{"formula": "YCo2Ag", "sg": "P4/mmm", "case": "on the lattice of ScCo2Ag", "xc": "HSE06", "total magnetic moment per atom [μB per atom]": 0.45}
{"formula": "B3AlPSb3", "sg": "R3m", "xc": "r2SCAN", "remark": "without LO-TO splitting", "ω_max(Γ) [1/cm]": 600}